the gas-phase dissociative electron attachment e⁻ + Ti(OMe)4(AsH3) → Ti(OMe)3(AsH3)⁻ + OCH3 by PBE0-D3(BJ)//ωB97X-D3(BJ) (remark: not checked against measurements; a ground state's spin is unsure) → 0 K thermochemical threshold energy 3.81 eV